Calculated properties

crystal & space group & theory & remark & result & measured \\
\hline
tetragonal MnCoPd2Ni8 & #107 & r²SCAN & - & D_calc 9.472 g/cm^3; average distance from each atom to its closest neighbor 2.479 Å; length of lattice vector a 3.631 Å; c-axis lattice parameter 21.18 Å; mean Co–neighbor distance (12 nearest neighbors) 2.595 Å; mean Mn–neighbor distance (12 nearest neighbors) 2.595 Å & - \\
Ge2SnCl4F4 & C2/m & r²SCAN+rVV10 & - & D_calc 3.533 g/cm^3; average distance from each atom to its closest neighbor 2.100 Å; length of lattice vector a 9.464 Å; cell parameter along the b axis 8.818 Å; c-axis lattice parameter 5.484 Å; cell angle beta (conventional cell) 98.29 deg & - \\
orthorhombic InGaAl6P4As4 & #44 & HSE & - & D_calc 3.593 g/cm^3; average distance from each atom to its closest neighbor 2.410 Å; length of lattice vector a 7.953 Å; cell parameter along the b axis 7.959 Å; c-axis lattice parameter 11.24 Å; mean In–neighbor distance (4 nearest neighbors) 2.538 Å & - \\
Nb3W3PtAl & R3 & r²SCAN & - & D_calc 13.32 g/cm^3; average distance from each atom to its closest neighbor 2.597 Å; length of lattice vector a 7.209 Å; c-axis lattice parameter 8.740 Å; mean W–neighbor distance (14 nearest neighbors) 2.948 Å; mean Nb–neighbor distance (14 nearest neighbors) 2.957 Å & - \\
Ta2VIr3Rh3Co3 & P-1 & r²SCAN & - & D_calc 15.23 g/cm^3; average distance from each atom to its closest neighbor 2.621 Å; length of lattice vector a 5.307 Å; cell parameter along the b axis 5.316 Å; c-axis lattice parameter 6.528 Å; mean V–neighbor distance (12 nearest neighbors) 2.646 Å & - \\
triclinic Sc10CoNi & #2 & r²SCAN & - & D_calc 3.615 g/cm^3; average distance from each atom to its closest neighbor 2.772 Å; length of lattice vector a 5.788 Å; cell parameter along the b axis 6.598 Å; c-axis lattice parameter 7.783 Å; mean Co–neighbor distance (8 nearest neighbors) 2.717 Å & - \\
monoclinic HgZn2CdS4 & #6 & GGA-PBEsol & - & D_calc 5.381 g/cm^3; average distance from each atom to its closest neighbor 2.372 Å; length of lattice vector a 6.831 Å; cell parameter along the b axis 3.950 Å; c-axis lattice parameter 6.925 Å; cell angle beta (conventional cell) 109.2 deg & - \\
hexagonal SnO2 & #180 & HSE & - & D_calc 3.658 g/cm^3; average distance from each atom to its closest neighbor 1.919 Å; length of lattice vector a 6.000 Å; c-axis lattice parameter 6.583 Å; mean Sn–neighbor distance (4 nearest neighbors) 1.919 Å & SnO2 (cassiterite, P42/mnm): density = 6.99 g/cm³ (gem-quality mineral) \\
monoclinic Ta2Ru3Rh3 & #6 & r²SCAN & - & D_calc 13.96 g/cm^3; average distance from each atom to its closest neighbor 2.696 Å; length of lattice vector a 5.498 Å; cell parameter along the b axis 4.386 Å; c-axis lattice parameter 5.526 Å; cell angle beta (conventional cell) 119.6 deg & - \\
orthorhombic MnWFeB2 & #65 & GGA-PBEsol & - & D_calc 11.24 g/cm^3; average distance from each atom to its closest neighbor 2.063 Å; length of lattice vector a 7.572 Å; cell parameter along the b axis 7.780 Å; c-axis lattice parameter 3.171 Å; mean Mn–neighbor distance (6 nearest neighbors) 2.213 Å & - \\
monoclinic MnRuBi3P & #6 & r²SCAN & not the ground state & D_calc 9.601 g/cm^3; average distance from each atom to its closest neighbor 2.561 Å; length of lattice vector a 5.961 Å; cell parameter along the b axis 3.387 Å; c-axis lattice parameter 6.975 Å; cell angle beta (conventional cell) 91.94 deg & - \\
orthorhombic Ta4TiWMo10 & #65 & r²SCAN & - & D_calc 12.31 g/cm^3; average distance from each atom to its closest neighbor 2.743 Å; mean Ti–neighbor distance (8 nearest neighbors) 2.747 Å; mean W–neighbor distance (8 nearest neighbors) 2.733 Å & - \\
orthorhombic Cs2MgSn & #63 & HSE & - & D_calc 3.509 g/cm^3; average distance from each atom to its closest neighbor 3.445 Å; length of lattice vector a 12.19 Å; cell parameter along the b axis 9.137 Å; c-axis lattice parameter 6.946 Å; mean Sn–neighbor distance (2 nearest neighbors) 2.792 Å & - \\
monoclinic Pd2Au5Hg2 & #12 & r²SCAN & - & D_calc 16.65 g/cm^3; average distance from each atom to its closest neighbor 2.868 Å; length of lattice vector a 9.275 Å; cell parameter along the b axis 4.105 Å; c-axis lattice parameter 8.896 Å; cell angle beta (conventional cell) 109.7 deg & - \\
tetragonal TiIrRh2 & #123 & r²SCAN & - & D_calc 13.12 g/cm^3; average distance from each atom to its closest neighbor 2.707 Å; mean Ir–neighbor distance (12 nearest neighbors) 2.712 Å; mean Rh–neighbor distance (12 nearest neighbors) 2.712 Å & - \\
monoclinic RuRhCoNi2 & #8 & r²SCAN & - & D_calc 10.41 g/cm^3; average distance from each atom to its closest neighbor 2.534 Å; length of lattice vector a 8.027 Å; cell parameter along the b axis 3.681 Å; c-axis lattice parameter 5.671 Å; cell angle beta (conventional cell) 133.6 deg & - \\
orthorhombic InGa2Y3N6 & #38 & r²SCAN & - & D_calc 5.600 g/cm^3; average distance from each atom to its closest neighbor 2.161 Å; length of lattice vector a 4.753 Å; cell parameter along the b axis 3.802 Å; c-axis lattice parameter 19.86 Å; mean Y–neighbor distance (5 nearest neighbors) 2.272 Å & - \\
tetragonal Fe2Ni10AsP & #139 & GGA-PBEsol & - & D_calc 8.396 g/cm^3; average distance from each atom to its closest neighbor 2.309 Å; length of lattice vector a 5.060 Å; c-axis lattice parameter 12.43 Å; mean P–neighbor distance (8 nearest neighbors) 2.235 Å; mean As–neighbor distance (8 nearest neighbors) 2.297 Å & - \\
monoclinic Cd3TeSe2 & #5 & GGA-PBEsol & - & D_calc 6.484 g/cm^3; average distance from each atom to its closest neighbor 2.682 Å; length of lattice vector a 21.16 Å; cell parameter along the b axis 4.351 Å; c-axis lattice parameter 7.394 Å; cell angle beta (conventional cell) 110.4 deg & - \\
tetragonal CuAuLi8 & #88 & r²SCAN & - & D_calc 3.287 g/cm^3; average distance from each atom to its closest neighbor 2.717 Å; length of lattice vector a 8.800 Å; c-axis lattice parameter 8.247 Å; mean Au–neighbor distance (12 nearest neighbors) 2.794 Å; mean Cu–neighbor distance (12 nearest neighbors) 2.802 Å & - \\
cubic Ba3AsO & #221 & r²SCAN & - & D_calc 5.622 g/cm^3; average distance from each atom to its closest neighbor 2.867 Å; mean As–neighbor distance (12 nearest neighbors) 3.745 Å & - \\
monoclinic Bi6Se2S4Te3 & #8 & HSE06+D3 & - & D_calc 7.144 g/cm^3; average distance from each atom to its closest neighbor 2.841 Å; length of lattice vector a 7.213 Å; cell parameter along the b axis 12.49 Å; c-axis lattice parameter 10.21 Å; cell angle beta (conventional cell) 103.6 deg & - \\
rhombohedral Ga6N5P & #146 & HSE & - & D_calc 5.678 g/cm^3; average distance from each atom to its closest neighbor 1.989 Å; length of lattice vector a 5.711 Å; c-axis lattice parameter 16.13 Å; mean Ga–neighbor distance (3 nearest neighbors) 1.978 Å & - \\
KRbAl2As2O & P-1 & HSE & - & D_calc 3.453 g/cm^3; average distance from each atom to its closest neighbor 2.366 Å; length of lattice vector a 6.155 Å; cell parameter along the b axis 7.579 Å; c-axis lattice parameter 8.039 Å; mean Rb–neighbor distance (12 nearest neighbors) 3.518 Å & - \\